First-principles data

crystal	system	method	remark	thermochemical threshold at 0 K [eV]
electron-impact dissociative attachment of AlH3(NH3) gas forming AlH2(NH3) and H⁻	-	r2SCAN-D4//ωB97X-D3(BJ)	not checked against measurements	2.88
formation of the TeOCl⁺/Cl⁻ ion pair in electron collisions with free TeOCl2 molecules	-	CCSD(T)//ωB97X-D3(BJ)	not checked against measurements	8.12
the gas-phase dissociative electron attachment e⁻ + ZrCl3(OtBu) → ZrCl2(OtBu)⁻ + Cl	-	r2SCAN-D4//ωB97X-D3(BJ)	not checked against measurements	4.32
dissociative ionization of gaseous InH2(OH) into InH(OH) + H⁺ + 2 e⁻ by electron impact	-	B2GP-PLYP-D3(BJ)//ωB97X-D3(BJ)	not checked against measurements	16.42
dissociative ionization of gaseous CH2FCF3 into CF3CH2 + F⁺ + 2 e⁻ by electron impact	parent molecule: 1,1,1,2-tetrafluoroethane	ωB97M-V//ωB97X-D3(BJ)	-	22.15
gas-phase dissociative electron attachment e⁻ + AlMe(NCO) → Al(NCO)⁻ + CH3	-	CCSD(T)//ωB97X-D3(BJ)	not checked against measurements	1.21
gas-phase dissociative ionization e⁻ + BH3(SMe2) → BH2(SMe2)⁺ + H + 2 e⁻	-	CCSD(T)//ωB97X-D3(BJ)	not checked against measurements	9.88
the gas-phase dissociative ionization e⁻ + AlH2(NCO) → AlH(NCO)⁺ + H + 2 e⁻	-	r2SCAN-D4//ωB97X-D3(BJ)	not checked against measurements	10.86
dissociative ionization of gaseous TiBr3 into TiBr2 + Br⁺ + 2 e⁻ by electron impact	-	B2GP-PLYP-D3(BJ)//ωB97X-D3(BJ)	not checked against measurements	15.48
gas-phase dissociative ionization e⁻ + ZrCl4(SMe2) → ZrCl4 + Me2S⁺ + 2 e⁻	-	r2SCAN-D4//ωB97X-D3(BJ)	not checked against measurements	9.12
gas-phase ion-pair formation e⁻ + GeH2Et2 → GeH2Et⁻ + C2H5⁺ + e⁻	-	B2GP-PLYP-D3(BJ)//ωB97X-D3(BJ)	not checked against measurements	9.87
gas-phase ion-pair formation e⁻ + AlMeCl → AlMe⁺ + Cl⁻ + e⁻	-	PBE0-D3(BJ)//ωB97X-D3(BJ)	not checked against measurements	7.86